An ordered monolayer of the thiol C18H38S (R-SH → RS* + H*, R = octadecyl, H* on a surface anion) on unmodified ZrO₂(1̄11) in the monoclinic phase (4.51 molecules/nm², 2 per cell) was studied in optB88-vdW on rev-vdW-DF2 geometries (remark: this kind of calculation missed its lab check; such changes were mostly too negative; protons moved, so the layer isn't quite the equation's product), where its work function shift relative to the uncoated surface, from the vacuum potential step in the absence of band bending equals -0.54 eV.

Within rev-vdW-DF2//r2SCAN+rVV10, the removal of one surface atom as SiHCl2(g) on 4H-SiC(0001), with one H on each top Si atom, after adsorbing 4.1 HCl per nm² (A = 0.98 nm² per surface cell) (remark: not checked against measurements; a rebuilt layer, which a real surface needn't reach; an upper bound; on the hexagonally stacked one of this polytype's two terraces) is found to have an energy required for removal at the least strongly held site found, any ligands being taken from the surface of 3.86 eV.

Within r2SCAN meta-GGA, an O atom (bonded to 1 In and 3 Zn; 2.97 Å from the defect) at an O vacancy (charge 0; the missing O was bonded to 2 In and 2 Zn; nearest metals Zn at 1.7 Å, In at 1.8 Å, In at 2.5 Å, Zn at 2.6 Å and Zn at 3.5 Å) in amorphous phase of In-Ga-Zn-O with 1:1:2 cation stoichiometry (remark: not checked against measurements; a learned potential made the glass; with the core hole its sign may differ) is found to have an O 1s binding energy shift without final-state effects, relative to the O average in the defect-free film of 0.20 eV and an O 1s binding energy shift without final-state effects, relative to the same atom in the absence of the defect of 0.19 eV.

TiI adsorbed on the Si-terminated C54-TiSi₂(111) surface precovered with 8.8 Si atoms/nm² (lateral cell area: 1.36 nm²) was studied in rev-vdW-DF2, where its shortest Ti-Si distance (adsorbate Ti, surface Si) equals 2.45 Å, its shortest bond between an Ti atom of the adsorbate and an Ti atom of the surface equals 3.18 Å and its length of the Ti–I bond in the adsorbed state equals 2.59 Å.